Computed values

Q: What does DFT (r2SCAN) give for Bi2SbS4 (Imma, no. 74)?
A: The a-axis length is 7.908 Å, the b lattice parameter is 11.14 Å, the unit-cell edge length c is 8.452 Å, the calculated density is 5.959 g/cc, the average nearest-neighbor distance is 2.805 Å and the shortest bond length from Bi to its first coordination sphere is 2.787 Å.

Task: estimate the hybrid DFT (HSE06) result for RbScGaF7 (Amm2, no. 38) (ε_[001] = -2.4%, uniaxial).
Answer: a-axis length 4.000 Å, b lattice parameter 6.415 Å, unit-cell edge length c 10.50 Å, calculated density 4.106 g/cc, average nearest-neighbor distance 2.078 Å and shortest bond length from Rb to its first coordination sphere 2.797 Å

Q: What does DFT (r2SCAN) give for ordered CdGeAs1.5P0.5 (C2, no. 5)?
A: The a-axis length is 12.60 Å, the b lattice parameter is 5.948 Å, the unit-cell edge length c is 5.906 Å, the calculated density is 5.290 g/cc, the average nearest-neighbor distance is 2.439 Å and the conventional unit cell angle β is 117.4 degrees.

Task: estimate the DFT (r2SCAN) result for LuCu2O4 (I41/a, no. 88).
Answer: a-axis length 5.576 Å, unit-cell edge length c 9.509 Å, calculated density 8.223 g/cc and average nearest-neighbor distance 1.940 Å

Q: What does hybrid DFT (HSE06) give for RbTlAu2I4 (I222, no. 23)?
A: The a-axis length is 8.491 Å, the b lattice parameter is 8.937 Å, the unit-cell edge length c is 9.203 Å, the calculated density is 5.666 g/cc and the average nearest-neighbor distance is 2.842 Å.

Task: estimate the hybrid DFT (HSE06) result for ordered Mg0.25Cd0.75S0.25Te0.75 (P3m1, no. 156).
Answer: a-axis length 4.489 Å, unit-cell edge length c 14.70 Å, calculated density 5.025 g/cc and average nearest-neighbor distance 2.715 Å

Q: What does hybrid DFT (HSE06) give for ordered AlSb0.5P0.5 (I-42d, no. 122) (pressurized to 1 GPa)?
A: The a-axis length is 9.942 Å, the unit-cell edge length c is 8.219 Å, the calculated density is 3.380 g/cc, the average nearest-neighbor distance is 2.440 Å, the shortest bond length from Al to its first coordination sphere is 2.387 Å and the maximum first-shell Al–neighbour separation r_max is 2.614 Å.

Task: estimate the DFT (r2SCAN) result for Nb2Mo2CN3 (P3m1).
Answer: a-axis length 2.922 Å, unit-cell edge length c 11.50 Å, calculated density 8.431 g/cc, average nearest-neighbor distance 2.181 Å, shortest bond length from N to its first coordination sphere 2.148 Å and maximum first-shell N–neighbour separation r_max 2.315 Å

Q: What does r2SCAN+rVV10 give for PbAs (C2/m, no. 12)?
A: The a-axis length is 16.55 Å, the b lattice parameter is 4.304 Å, the unit-cell edge length c is 10.23 Å, the calculated density is 7.811 g/cc, the average nearest-neighbor distance is 2.623 Å and the conventional unit cell angle β is 98.95 degrees.

Q: What does hybrid DFT (HSE06) give for Ba2LaRuO6 (R-3, no. 148)?
A: The a-axis length is 6.060 Å, the unit-cell edge length c is 14.64 Å, the calculated density is 6.534 g/cc, the average nearest-neighbor distance is 2.154 Å, the shortest bond length from Ru to its first coordination sphere is 1.950 Å and the maximum first-shell Ru–neighbour separation r_max is 1.950 Å.

Task: estimate the DFT (r2SCAN) result for YbPt (Pm-3m) (+1.2% biaxial strain in the (111) plane) (remark: doubtful).
Answer: a-axis length 3.455 Å, average nearest-neighbor distance 2.947 Å, shortest bond length from Pt to its first coordination sphere 2.947 Å, maximum first-shell Pt–neighbour separation r_max 3.007 Å and relative change in the (111) interplanar spacing -1.078 %

Task: estimate the DFT (PBEsol) result for Cs2MnF5 (P4/mmm, no. 123) (+1% isotropic strain within the (001) plane) (remark: not the ground state).
Answer: a-axis length 6.346 Å, unit-cell edge length c 4.253 Å, calculated density 4.030 g/cc, average nearest-neighbor distance 2.209 Å, shortest bond length from Mn to its first coordination sphere 1.864 Å and maximum first-shell Mn–neighbour separation r_max 1.864 Å
Experiment gives unstrained Cs2MnF5 (P4/mmm) a = 6.42, c = 4.229 Å (298 K, X-ray diffraction).

Q: What does DFT (r2SCAN) give for Lu2SiSe (R-3m)?
A: The a-axis length is 4.006 Å, the unit-cell edge length c is 19.89 Å, the calculated density is 8.235 g/cc and the average nearest-neighbor distance is 2.813 Å.

Q: What does DFT (r2SCAN) give for ordered BaZr0.75Ti0.25O3 (P4/mmm, no. 123) (pressurized to 2 GPa)?
A: The a-axis length is 4.150 Å, the unit-cell edge length c is 16.51 Å, the calculated density is 6.207 g/cc and the average nearest-neighbor distance is 2.217 Å.

Task: estimate the DFT (PBEsol) result for Fe8Co3Pt2Ni3 (Amm2, no. 38) (-1.6% isotropic strain within the (100) plane).
Answer: a-axis length 2.629 Å, b lattice parameter 5.047 Å, unit-cell edge length c 27.35 Å, calculated density 10.89 g/cc, average nearest-neighbor distance 2.459 Å and shortest bond length from Co to its first coordination sphere 2.414 Å

Task: estimate the DFT (r2SCAN) result for Pd7Pb (Fm-3m) (at 4 GPa).
Answer: a-axis length 7.915 Å, calculated density 12.76 g/cc, average nearest-neighbor distance 2.798 Å, shortest bond length from Pb to its first coordination sphere 2.798 Å, maximum first-shell Pb–neighbour separation r_max 2.798 Å and (V − V_0)/V_0 -2.263 %

Task: estimate the DFT (r2SCAN) result for In5N4P (R3m, no. 160).
Answer: a-axis length 3.638 Å, unit-cell edge length c 45.48 Å, calculated density 6.316 g/cc, average nearest-neighbor distance 2.198 Å, shortest bond length from N to its first coordination sphere 2.146 Å and maximum first-shell N–neighbour separation r_max 2.211 Å

Task: estimate the PBE+U result for CuMn2Co3O8 (R-3m, no. 166).
Answer: a-axis length 5.841 Å and unit-cell edge length c 14.58 Å

Task: estimate the DFT (r2SCAN) result for Cu2ZnGaTe4 (I-4, no. 82) (ε_[100] = +1%, uniaxial).
Answer: a-axis length 6.022 Å, unit-cell edge length c 11.93 Å, calculated density 5.930 g/cc, average nearest-neighbor distance 2.576 Å, shortest bond length from Zn to its first coordination sphere 2.637 Å and maximum first-shell Zn–neighbour separation r_max 2.640 Å

Q: What does DFT (r2SCAN) give for ordered ZnSn0.5Si0.5P2 (I-4, no. 82)?
A: The a-axis length is 5.511 Å, the unit-cell edge length c is 10.90 Å, the calculated density is 4.026 g/cc and the average nearest-neighbor distance is 2.323 Å.

Q: What does DFT (r2SCAN) give for Ca2Cu3PdGe2P2 (C2) (+0.8% biaxial strain in the (001) plane)?
A: The a-axis length is 5.785 Å, the b lattice parameter is 10.17 Å, the unit-cell edge length c is 5.708 Å, the calculated density is 5.780 g/cc, the average nearest-neighbor distance is 2.532 Å and the shortest bond length from Cu to its first coordination sphere is 2.378 Å.

Q: What does DFT (r2SCAN) give for Zr4N3 (Cmmm) (+2.4% biaxial strain in the (001) plane)?
A: The a-axis length is 6.634 Å, the b lattice parameter is 9.388 Å, the unit-cell edge length c is 3.213 Å, the calculated density is 6.753 g/cc, the average nearest-neighbor distance is 2.284 Å and the shortest bond length from N to its first coordination sphere is 2.264 Å.

Task: estimate the DFT (r2SCAN) result for Al4NP2As (P3m1, no. 156) (pressurized to 7.5 GPa).
Answer: a-axis length 3.635 Å, unit-cell edge length c 11.98 Å, calculated density 3.134 g/cc and average nearest-neighbor distance 2.154 Å

Task: estimate the DFT (PBEsol) result for Ni9InSn2 (P4/mmm, no. 123).
Answer: a-axis length 3.680 Å, unit-cell edge length c 11.03 Å, calculated density 9.786 g/cc and average nearest-neighbor distance 2.591 Å

Q: What does DFT (r2SCAN) give for Sc3Ru2Ga (P4/mmm, no. 123) (+1% isotropic strain within the (001) plane)?
A: The a-axis length is 3.292 Å, the unit-cell edge length c is 9.586 Å, the calculated density is 6.502 g/cc, the average nearest-neighbor distance is 2.780 Å, the shortest bond length from Sc to its first coordination sphere is 2.734 Å and the maximum first-shell Sc–neighbour separation r_max is 3.496 Å.

Task: estimate the DFT (PBEsol) result for VPd5Te (P4/mmm).
Answer: a-axis length 3.880 Å, unit-cell edge length c 7.623 Å, calculated density 10.28 g/cc, average nearest-neighbor distance 2.718 Å, shortest bond length from V to its first coordination sphere 2.718 Å and maximum first-shell V–neighbour separation r_max 2.743 Å

Task: estimate the hybrid DFT (HSE06) result for Cd4Zn2S3Te3 (Cm, no. 8) (+1% isotropic strain within the (001) plane).
Answer: a-axis length 23.01 Å, b lattice parameter 4.297 Å, unit-cell edge length c 6.872 Å, calculated density 5.179 g/cc, average nearest-neighbor distance 2.551 Å and shortest bond length from S to its first coordination sphere 2.431 Å

Task: estimate the DFT (r2SCAN) result for ordered W0.75Mo0.25O3 (Pmm2, no. 25) (+1% isotropic strain within the (010) plane).
Answer: a-axis length 5.364 Å, b lattice parameter 10.54 Å, unit-cell edge length c 4.019 Å, calculated density 6.134 g/cc, average nearest-neighbor distance 1.820 Å and shortest bond length from Mo to its first coordination sphere 1.707 Å

Q: What does hybrid DFT (HSE06) give for Fr2PdF6 (Fm-3m, no. 225)?
A: The a-axis length is 9.310 Å, the calculated density is 5.485 g/cc and the average nearest-neighbor distance is 2.223 Å.

Task: estimate the DFT (r2SCAN) result for PdCuSn4 (P4/mmm, no. 123) (ε_[001] = +1.5%, uniaxial).
Answer: a-axis length 4.552 Å, unit-cell edge length c 6.509 Å, calculated density 7.939 g/cc, average nearest-neighbor distance 2.791 Å, shortest bond length from Pd to its first coordination sphere 2.808 Å and maximum first-shell Pd–neighbour separation r_max 2.808 Å

Task: estimate the DFT (PBEsol) result for Rb2PdO2 (Immm, no. 71).
Answer: a-axis length 3.185 Å, b lattice parameter 6.136 Å, unit-cell edge length c 8.965 Å, calculated density 5.863 g/cc and average nearest-neighbor distance 2.380 Å

Task: estimate the HSE06+D3 result for NbSBr2 (C2, no. 5).
Answer: a-axis length 13.03 Å, b lattice parameter 4.913 Å, unit-cell edge length c 6.992 Å, calculated density 4.406 g/cc, average nearest-neighbor distance 2.381 Å and conventional unit cell angle β 106.3 degrees